Compound  Space group  System  Method  Remark  Result
the aqueous conversion of [La(C3H2O4)(OH)(H2O)6] (distorted dodecahedral, singlet, ligand bound by 1 carboxyl O) to [La(C3H2O4)(OH)(H2O)3] (octahedral, singlet, ligand bound by 2 carboxyl O)  -  balanced by liquid water; ligand, in any protonation state: malonate  PBE0-D3(BJ)/SMD//B3LYP-D4 with no outer waters  not checked against measurements  change in standard Gibbs free energy at 25 °C -5.0 kJ/mol
H diffusion along the (11-21)[1-100] symmetric tilt grain boundary in hcp Ti  -  -  RPBE  the same calculation in r2SCAN missed its lab check  substitutional H energy relative to the most stable H site there 0.76 eV; energy penalty for interstitial occupancy by H relative to its most stable state there 0.00 eV
InGaZnO4  P2/m, #10  nearest-neighbor Li(Zn)–Sn(In) pair, cations ordered, In site, first shell of 6 O with mean distance 2.19 Å, m_tot = 1 μB at q = +1 and 0 μB at q = 0, metastable (not lowest-energy) state at q = +1  DD-r2SCAN  the pair isn't bound at some charges; from an extrapolated curve; such values missed their lab check  lattice relaxation energy in charge state +1, starting from the relaxed structure of charge state 0 1.04 eV; HR factor, q = +1, starting at the q = 0 geometry 30
bare Ge(100), with buckled dimers (p(2×2))  -  Ru atom (bonded to 7 C, and to 3 Ge of the surface) of intact adsorbed Ru(EtCp)2, coverage 0.78 per nm²  r2SCAN+rVV10  partly dissociated, with a bond stretched by over 18%  smallest bonded Ru–C distance 2.20 Å; distance from Ru to its farthest bonded C neighbor 2.27 Å; d_min(Ru_ads–Ge_surf) 2.54 Å; longest adsorbate–surface Ru–Ge bond 2.73 Å; vertical distance above the highest heavy atom of the adsorbate-free surface 0.9 Å
bixbyite Y2O3  -  nearest-neighbor N(O)–Si(Y) pair, charge -2, on the Y site with 6 O at 2.25 to 2.33 Å, atom: Y with 5 O at 2.24 to 2.38 Å, 1 N at 2.40 Å and 1 Si at 2.89 Å, 2.4 Å from the defect  HSE06 ΔSCF on r2SCAN geometries  such values missed their lab check, which had only other elements  Y 3d XPS chemical shift vs. the equivalent site in the defect-free crystal -1.13 eV; Y 3d BE shift referenced to the mean over Y sites in the pristine host -1.16 eV
a-SiO2 at a surface coverage of 4.1 OH/nm²  -  reaction O-H* + O-Zr(OH)3* → (O)2Zr(OH)2* + H2O (condensation; following O-H* + ZrCl4 → O-ZrCl3* + HCl and then O-ZrCl3* + H2O → O-ZrCl2(OH)* + HCl and then O-ZrCl2(OH)* + H2O → O-ZrCl(OH)2* + HCl and then O-ZrCl(OH)2* + H2O → O-Zr(OH)3* + HCl; the grafted Zr is bonded to one O and one OH of the surface), lateral cell size 1.45 nm²  r2SCAN+rVV10  one patch of a glass that a learned potential made; charges from the smooth valence density  Bader atomic charge on the reacting Zr centre at the saddle point 2.69 e; Bader atomic charge on the reacting H centre at the saddle point 0.65 e
amorphous indium gallium zinc oxide with an atomic ratio of In:Ga:Zn = 3:2:1  -  Ga atom (bonded to 4 O at 1.82 to 1.87 Å) (the higher in coupling of 2 such), pristine structure from quench run 4  r2SCAN with semicore states  such values missed their lab check; a learned potential made the glass  ⁷¹Ga quadrupolar coupling constant C_Q 18.3 MHz
AlN  P6_3mc, #186  ordered alloy with carbon at a site fraction x = 1/8 on the aluminum sublattice, wz-Al7CN8, charge-neutral, SG Cm, shear loading on (10-10) along [-12-10], remaining stresses relaxed  r²SCAN  the cell distorts with no load, and only one orientation of that was followed  E_strain at shear strain γ = 1.4% 0.7 meV per atom; E_strain at shear strain γ = 3.5% 4.0 meV per atom; E_strain at shear strain γ = 7% 15.9 meV per atom; E_strain at shear strain γ = 10.5% 34.9 meV per atom; E_strain at shear strain γ = 14% 59.9 meV per atom; E_strain at shear strain γ = 17.5% 89.2 meV per atom